DFT results

| Crystal | System | Functional | Remark | Peak energy of the O K-edge absorption (5th of 5 peaks) [eV] |
|---|---|---|---|---|
| amorphous InGaZnO4 | O atom (neighbours Ga at 1.95 Å (which has 5 O), Zn at 2.06 Å (4 O), In at 2.12 Å (5 O), In at 2.29 Å (5 O); 1.58 Å from the defect) at an O vacancy (charge +2; the missing O was bonded to 1 In, 1 Ga and 2 Zn; nearest metals Ga at 2.0 Å, Zn at 2.1 Å, Zn at 2.2 Å, In at 2.4 Å and Ga at 3.5 Å), spectral broadening 1 eV, measured ZnO peak used as the energy calibration standard | r2SCAN with a full core hole | such values missed their lab check; a learned potential made the glass | 545.0 |